AsPRb₂Se₆ in Imm2 by r²SCAN (remark: doubtful: the cell and its end members may not have kept one structure) → mixing enthalpy with respect to Immm RbPSe₃ and Immm RbAsSe₃ 1.133 meV per atom